DFT results

* MnCo5Ni2 (I4/mmm): DFT-PBEsol transverse sound velocity v_t of the polycrystalline aggregate 3.505 km s⁻¹, Θ_D (elastic) 530.3 K
* KNa₂Au₃SbAs (No. 160): SG4 G_VRH 15.83 GPa, VRH-averaged elastic modulus E 40.75 GPa, highest Γ-point phonon frequency of the simulation cell 225.5 cm⁻¹, ΔH_mix relative to KNa₂Au₃As₂ (R-3m) and KNa₂Au₃Sb₂ (R-3m) 3.878 meV per atom, Poisson's ratio from the Hill-averaged bulk and shear moduli 0.287, polycrystalline longitudinal elastic wave velocity v_l 2.676 km s⁻¹
* Pt2CdZn (Pmmm): PET-OMAD-S (machine-learned potential) E_f -0.4 eV atom⁻¹
* CdAs2 (I4122): DFT-r2SCAN lattice constant a 8.057 Å, c-axis length 4.706 Å, ρ 5.702 g/cm³, mean nearest-neighbour distance 2.537 Å, average distance between Cd and its 4 nearest neighbours 2.724 Å; vs experimental value: a = 7.95, c = 4.67 Å (powder, X-ray diffraction), density = 5.64 g/cm³ (tetragonal)
* Ruddlesden-Popper Sr3Fe2O6 (I4/mmm), +3% shear strain between [001] and [110]: DFT-HSE06 (remark: not the ground state) max. atomic spin moment m_s 3.983 Bohr magnetons, energy difference ΔE with respect to the unstrained lattice 2.170 meV per atom, shear stress 1.667 GPa
* Nb11Ni (Immm): SevenNet-0 (machine-learned potential) lowest optical phonon frequency at Γ (imaginary shown as negative) 69.97 cm⁻¹
* cubic Laves phase TiCo₂, shear strain of +5.4% between the [001] and [110] directions: DFT-r2SCAN mean nearest-neighbour distance 2.418 Å, minimum first-shell distance around Co 2.282 Å, longest Co bond length in the first coordination shell 2.370 Å
* GeS₂ (germanium disulfide) (No. 122), +2.4% biaxial strain parallel to (110): DFT-HSE06 calculated energy band gap 3.8 eV; vs experimental value: unstrained GeS2 (phase not stated): band gap = 3.4 eV